DFT results

Formula	Symmetry	Method	Enthalpy of formation [eV per atom]	experimental value
K2NiPtF6	Fm-3m	GGA-PBE	-1.87	-
Sr5Cd3	I4/mcm	r²SCAN	-0.26	-
Pb(OH)3	R3	r²SCAN	-1.03	-
Tl5InTe4	P4/nbm	r2SCAN+rVV10	-0.27	-
CaAl2O4	P2/m	r²SCAN	-3.23	CaAl2O4 (amorphous): formation enthalpy -550 kcal/mol, or -3.41 eV/atom
NaSnAs	P6_3mc	GGA-PBE	-0.30	-
Na2Mn(SO4)F2	C2/c	r²SCAN	-2.24	-
Mn2TlAsTe	P3m1	r2SCAN+rVV10	-0.38	-